formula & symmetry & case & theory & remark & formation energy [eV] \\
\hline
WAl3 & Pmm2 & neutral Al vacancy (site 3 of 3), 32-atom cell, Al-rich & optB86b-vdW & doubtful: it includes the strain energy of another functional's geometry & 1.89 \\
Hf8CN7 & P2/m & neutral N vacancy (site 3 of 5), 32-atom cell, from the pure elements & r2SCAN+D3(BJ)+SOC & doubtful: it includes the strain energy of another functional's geometry & 3.93 \\